At the r2SCAN level, Zr12PtIn3 in P4/mmm shows an absorption cross section per particle volume (C_abs/V) for a small sphere immersed in water, 400 to 700 nm of 17 μm²/μm³ and an absorption cross section per particle volume (C_abs/V) for a small sphere immersed in water, 700 to 1350 nm of 4.1 μm²/μm³.
At the r2SCAN level, Zr4InSbN2 in P-6m2 shows an absorption cross section per particle volume (C_abs/V) for a small sphere immersed in water, 400 to 700 nm of 15 μm²/μm³ and an absorption cross section per particle volume (C_abs/V) for a small sphere immersed in water, 700 to 1350 nm of 5.2 μm²/μm³.
According to r2SCAN, La2Ir7 in R-3m has an absorption cross section per particle volume (C_abs/V) for a small sphere immersed in water, 400 to 700 nm of 12 μm²/μm³ and an absorption cross section per particle volume (C_abs/V) for a small sphere immersed in water, 700 to 1350 nm of 3.4 μm²/μm³.
According to r2SCAN, LaPdO3 in R-3c has an absorption cross section per particle volume (C_abs/V) for a small sphere immersed in water, 400 to 700 nm of 25 μm²/μm³ and an absorption cross section per particle volume (C_abs/V) for a small sphere immersed in water, 700 to 1350 nm of 13 μm²/μm³.
According to r2SCAN, MoPd4Au in Pmmm has an absorption cross section per particle volume (C_abs/V) for a small sphere immersed in water, 400 to 700 nm of 9.1 μm²/μm³ and an absorption cross section per particle volume (C_abs/V) for a small sphere immersed in water, 700 to 1350 nm of 3.0 μm²/μm³.
At the r2SCAN level, Sr2Ir12Si7 in P-3 shows an absorption cross section per particle volume (C_abs/V) for a small sphere immersed in water, 400 to 700 nm of 14 μm²/μm³ and an absorption cross section per particle volume (C_abs/V) for a small sphere immersed in water, 700 to 1350 nm of 4.2 μm²/μm³.
At the r2SCAN level, CaCuZn2 in Cmcm shows an absorption cross section per particle volume (C_abs/V) for a small sphere immersed in water, 400 to 700 nm of 23 μm²/μm³ and an absorption cross section per particle volume (C_abs/V) for a small sphere immersed in water, 700 to 1350 nm of 3.8 μm²/μm³.
At the r2SCAN level, ScPd8Te2 in Immm shows an absorption cross section per particle volume (C_abs/V) for a small sphere immersed in water, 400 to 700 nm of 15 μm²/μm³ and an absorption cross section per particle volume (C_abs/V) for a small sphere immersed in water, 700 to 1350 nm of 5.6 μm²/μm³.
According to r2SCAN, Ca2MgNi4P3 in P-4m2 has an absorption cross section per particle volume (C_abs/V) for a small sphere immersed in water, 400 to 700 nm of 25 μm²/μm³ and an absorption cross section per particle volume (C_abs/V) for a small sphere immersed in water, 700 to 1350 nm of 7.8 μm²/μm³.
According to r2SCAN+rVV10, BaCu2BiSb in P4/nmm has an absorption cross section per particle volume (C_abs/V) for a small sphere immersed in water, 400 to 700 nm of 14 μm²/μm³ and an absorption cross section per particle volume (C_abs/V) for a small sphere immersed in water, 700 to 1350 nm of 9.3 μm²/μm³.
According to r2SCAN, Y3PtAu2In3 in P-62m has an absorption cross section per particle volume (C_abs/V) for a small sphere immersed in water, 400 to 700 nm of 15 μm²/μm³ and an absorption cross section per particle volume (C_abs/V) for a small sphere immersed in water, 700 to 1350 nm of 5.4 μm²/μm³.
At the r2SCAN level, CaAgZn2Al2 in P-3m1 shows an absorption cross section per particle volume (C_abs/V) for a small sphere immersed in water, 400 to 700 nm of 15 μm²/μm³ and an absorption cross section per particle volume (C_abs/V) for a small sphere immersed in water, 700 to 1350 nm of 5.1 μm²/μm³.
According to r2SCAN+rVV10, BaPdSnBi in Cmcm has an absorption cross section per particle volume (C_abs/V) for a small sphere immersed in water, 400 to 700 nm of 23 μm²/μm³ and an absorption cross section per particle volume (C_abs/V) for a small sphere immersed in water, 700 to 1350 nm of 7.1 μm²/μm³.
According to r2SCAN, SrMg11Rh in C2/m has an absorption cross section per particle volume (C_abs/V) for a small sphere immersed in water, 400 to 700 nm of 16 μm²/μm³ and an absorption cross section per particle volume (C_abs/V) for a small sphere immersed in water, 700 to 1350 nm of 3.2 μm²/μm³.
At the r2SCAN level, HfZr2Pd4P4 in Pm shows an absorption cross section per particle volume (C_abs/V) for a small sphere immersed in water, 400 to 700 nm of 12 μm²/μm³ and an absorption cross section per particle volume (C_abs/V) for a small sphere immersed in water, 700 to 1350 nm of 3.6 μm²/μm³.
According to r2SCAN, NbMnPd2 in P4/mmm has an absorption cross section per particle volume (C_abs/V) for a small sphere immersed in water, 400 to 700 nm of 9.3 μm²/μm³ and an absorption cross section per particle volume (C_abs/V) for a small sphere immersed in water, 700 to 1350 nm of 3.9 μm²/μm³.
At the r2SCAN level, Sc6As5S in C2/m shows an absorption cross section per particle volume (C_abs/V) for a small sphere immersed in water, 400 to 700 nm of 12 μm²/μm³ and an absorption cross section per particle volume (C_abs/V) for a small sphere immersed in water, 700 to 1350 nm of 4.8 μm²/μm³.
At the r2SCAN level, Ba2Zn3Ga5 in Ibam shows an absorption cross section per particle volume (C_abs/V) for a small sphere immersed in water, 400 to 700 nm of 14 μm²/μm³ and an absorption cross section per particle volume (C_abs/V) for a small sphere immersed in water, 700 to 1350 nm of 6.5 μm²/μm³.
According to r2SCAN+rVV10, Ba3Sr2Au4Zn2 in P-3m1 has an absorption cross section per particle volume (C_abs/V) for a small sphere immersed in water, 400 to 700 nm of 47 μm²/μm³ and an absorption cross section per particle volume (C_abs/V) for a small sphere immersed in water, 700 to 1350 nm of 5.4 μm²/μm³.
According to r2SCAN, MoGa2 in Cmcm has an absorption cross section per particle volume (C_abs/V) for a small sphere immersed in water, 400 to 700 nm of 7.6 μm²/μm³ and an absorption cross section per particle volume (C_abs/V) for a small sphere immersed in water, 700 to 1350 nm of 4.0 μm²/μm³.
At the r2SCAN level, Ti8Au2C3N3 in P-3m1 shows an absorption cross section per particle volume (C_abs/V) for a small sphere immersed in water, 400 to 700 nm of 19 μm²/μm³ and an absorption cross section per particle volume (C_abs/V) for a small sphere immersed in water, 700 to 1350 nm of 4.5 μm²/μm³.
According to r2SCAN, Ca2Pt4Zn3Ga in P-4m2 has an absorption cross section per particle volume (C_abs/V) for a small sphere immersed in water, 400 to 700 nm of 22 μm²/μm³ and an absorption cross section per particle volume (C_abs/V) for a small sphere immersed in water, 700 to 1350 nm of 4.4 μm²/μm³.
At the r2SCAN level, Ba3Al5 in P63/mmc shows an absorption cross section per particle volume (C_abs/V) for a small sphere immersed in water, 400 to 700 nm of 15 μm²/μm³ and an absorption cross section per particle volume (C_abs/V) for a small sphere immersed in water, 700 to 1350 nm of 5.7 μm²/μm³.
At the r2SCAN level, Ba3Mg4Ge4 in Immm shows an absorption cross section per particle volume (C_abs/V) for a small sphere immersed in water, 400 to 700 nm of 9.0 μm²/μm³ and an absorption cross section per particle volume (C_abs/V) for a small sphere immersed in water, 700 to 1350 nm of 2.1 μm²/μm³.